Simulation summary

r²SCAN run on Ga3Ti4Hf2N3 (C2/c) finished: partial DOS of Hf 5d states at EF per eV and Hf atom = 0.38, partial DOS of Ti 3d states at EF per eV and Ti atom = 0.72, partial DOS of Ga 4s states at EF per eV and Ga atom = 0.015, partial DOS of Ga 4p states at EF per eV and Ga atom = 0.14, partial DOS of N 2p states at EF per eV and N atom = 0.042
r²SCAN+rVV10 run on PaLiCsSe3 (Cmcm) finished: principal component of the electric field gradient at the cesium site = 5.82 ×10²¹ V/m², (Vxx − Vyy)/Vzz at the Cs site = 0.09, unsigned quadrupole coupling constant (QCC) of Cs = 0.482 MHz, highest Cs NQR frequency = 0.103 MHz, principal component of the electric field gradient at the lithium site = 0.049 ×10²¹ V/m², (Vxx − Vyy)/Vzz at the Li site = 0.95
r²SCAN+rVV10 run on Bi2La6ON (Fm-3m) finished: modulus of rigidity = 38.3 GPa, modulus of elasticity = 98.6 GPa, Poisson's ratio (μ) = 0.29, density = 8.17 g/cm3, bulk modulus = 77.2 GPa, universal anisotropic index = 0.13
r²SCAN run on CaRh3Ge6 (Cmcm) finished: Bader partial charge averaged over Ca sites = 1.41 e, Bader partial charge averaged over Rh sites = -0.62 e, Bader partial charge averaged over Ge sites = 0.08 e
r²SCAN run on Zn2Au2LaCa (P-3m1) finished: modulus of rigidity = 16.2 GPa, modulus of elasticity = 44.8 GPa, Poisson's ratio (μ) = 0.38, density = 8.60 g/cm3, bulk modulus = 54.8 GPa, universal anisotropic index = 1.3
r²SCAN run on Ca4Ag2AuZn (R-3m) finished: reflectivity for light of wavelength 450 nm = 47 %, reflectivity for light of wavelength 550 nm = 47 %, reflectivity for light of wavelength 633 nm = 53 %, reflectivity for light of wavelength 650 nm = 57 %
r²SCAN run on Zr4PN3 (P63/mmc) finished: 4d orbital population per Zr atom (occupied states) = 2.6, occupied Zr 4d band center relative to the Fermi level = -3.77 eV, 3p orbital population per P atom (occupied states) = 3.7, occupied P 3p band center relative to the Fermi level = -3.45 eV, 2p orbital population per N atom (occupied states) = 4.1, occupied N 2p band center relative to the Fermi level = -5.21 eV
r²SCAN run on Y6Co2In (Immm) finished: average Bader volume of Y = 22.0 Å³, average Bader volume of Co = 27.5 Å³, average Bader volume of In = 45.5 Å³